Computed values

## orthorhombic NiSSe (space group Imma, no. 74)
DFT (r2SCAN) results
K0: 56 GPa

## orthorhombic Al₁₂BaCd₄S₁₂Se₈Te (space group Fmm2, no. 42)
DFT (r2SCAN) results
K0: 30 GPa

## ThSe (space group Fm-3m)
r2SCAN+rVV10 results
K0: 111 GPa
experiment: bulk modulus = 125 GPa

## CuHg2Be2GaTe6 (space group P21)
r2SCAN+rVV10 results
K0: 53 GPa